Compound	System	Functional	Remark	Result
antipolar orthorhombic (Pbca) HfO2 with Ce on 3.12% of the cation sites	stress-free, one quasi-random Hf31CeO64 cell	HSE06 on r2SCAN+rVV10 geometries	not checked against measurements	highest filled level relative to the polar Pca21 phase's (aligned at the anions) -0.12 eV; lowest empty level relative to the polar Pca21 phase's (aligned at the anions) -0.01 eV
decomposition of chemisorbed or physisorbed HCN to surface-bound CN and H on Si/Ti-terminated Ti<sub>5</sub>Si<sub>3</sub>(0001)	-	harmonic transition-state theory on optB88-vdW//rev-vdW-DF2	the same calculation in rev-vdW-DF2 missed its lab check on barriers; the program warned about an electronic state; its magnetic state may differ from rev-vdW-DF2's	log10 of the backward rate constant in s⁻¹ (300 °C, per site at unit coverages) -3.4
bare W(110) slab	reaction MoOF4 → MoOF3* + F* at a full inhibitor layer of acetic acid (bound by AcOH → C2H3O2* + ½ H2; 7.4 per nm²), 1.48 nm² supercell, gas pressure 10 Pa	transition-state theory on optB88-vdW//r2SCAN+rVV10	not checked against measurements; an unconfirmed saddle; each molecule is taken to wait as the bound ion; its electronic state is in doubt; the adsorbed precursor is ionized, so this holds only at about one per cell; the inhibitors move aside, over an unknown barrier; the product can fall back, so it assumes a further step that takes 1 s; the top may be a constrained point on the way into the layer; with estimated vibrations	log10 of the net rate per site in s⁻¹, ignoring competing reactions (250 °C) -11.6; log10 of the net rate per site in s⁻¹, ignoring competing reactions (400 °C) -9.6; log10 of the net rate per site in s⁻¹, ignoring competing reactions (550 °C) -10.2
bare Cu(111)	surface Cu atom (bonded to 9 Cu, and to In of the adsorbate; level with the adsorbate-free surface's top heavy atom; one of 3 alike) beside reacted InCl3 (split into ClIn (on Cu) and 2 × Cl (on Cu)), coverage 1.14 per nm²	r2SCAN on r2SCAN+rVV10 geometries	other products may be lower	Bader charge of Cu (ground state) -0.10 e; Bader charge of Cu (with the core hole, counting its charge) 0.40 e; range of the initial-state Cu 2p3/2 shifts over the like atoms (highest less lowest) 0.11 eV
amorphous multicomponent oxide with In, Ga and Zn cations in a mole ratio of 1:2:1	Ga atom (bonded to 5 O at 1.92 to 2.08 Å), defect-free, melt-quenched sample 2	HSE06 on r2SCAN geometries	such values missed their lab check; a learned potential made the glass	quadrupole coupling C_Q of ⁷¹Ga 13.8 MHz
gaseous Zr(NMe2)(OH)3	name: (dimethylamido)trihydroxozirconium	ωB97X-D3(BJ)	-	Hirshfeld charge on the Zr atom 0.82 e; Hirshfeld charge on the dimethylamido ligand -0.14 e; Hirshfeld charge on each hydroxo ligand -0.23 e
dissociation of Al(acac)Cl₂* into AlCl₂* and acac* on Al/Sc-terminated Al₃Sc(111)	acac: acetylacetonate	harmonic transition-state theory on optB88-vdW//rev-vdW-DF2	the same calculation in rev-vdW-DF2 missed its lab check on barriers	log10 of the forward rate constant in s⁻¹ (200 °C) 6.0; log10 of the forward rate constant in s⁻¹ (300 °C) 7.4; log10 of the forward rate constant in s⁻¹ (400 °C) 8.4; log10 of the backward rate constant in s⁻¹ (300 °C, per site at unit coverages) 10.0; log10 of the reaction probability per collision from the gas (300 °C) 0.0
TiBr<sub>4</sub> on OH/H-terminated Si(100)-(2×1), one of each per dimer, with the OH groups all on one side of the dimer row	molecularly adsorbed at 0.85 per nm²	r2SCAN+rVV10	-	shortest bond from adsorbate Ti to surface O 2.17 Å; shortest hydrogen bond (O-H···Br, from the surface's H to the acceptor) 2.61 Å; largest change in Br-Ti bond length on adsorption 0.079 Å
an isolated pair of neutral Ni and As atoms	lowest electronic state found, the interaction energy over the bare nuclei's repulsion	scalar-relativistic r2SCAN	not checked against measurements	screening function (2 Å apart) -0.000335
gaseous NiOCl⁺	singlet, rearranged, cation of: chlorooxonickel	ωB97X-D3(BJ)	lacks the spin-orbit correction	Hirshfeld charge on the Ni atom 0.70 e; Hirshfeld charge on the O atom -0.07 e; Hirshfeld charge on the Cl atom 0.37 e
gas-phase dissociation BH2(vinyl) → BH(vinyl) + H	-	B2GP-PLYP-D3(BJ)//ωB97X-D3(BJ)	not checked against measurements	bond dissociation energy at 0 K 4.37 eV
cyclo[C(CH2CH3)(SiCl)CHCHCHCH] adsorbed on Ni-terminated δ-Ni2Si(100) (axes b < a < c)	-	rev-vdW-DF2	-	net Bader charge on the adsorbate 0.03 e; work function change on adsorption (one adsorbate per 1.05 nm²) -0.56 eV; highest harmonic wavenumber of the adsorbate 3099 cm-1